Simulation summary

r2SCANh predicts that PbTi2O6 [Pbcn] has a calculated Eg^dir of 3.27 eV, a calculated band gap in the presence of spin-orbit coupling of 3.19 eV, a calculated density of 6.62 g/cm^3 and a formation energy with respect to competing phases of 13 meV per atom. r2SCANh gives Dion–Jacobson CsBa2Ta3O10 a calculated Eg^dir of 3.66 eV, a calculated band gap in the presence of spin-orbit coupling of 3.27 eV, a calculated density of 7.42 g/cm^3 and a formation energy with respect to competing phases of -5 meV per atom.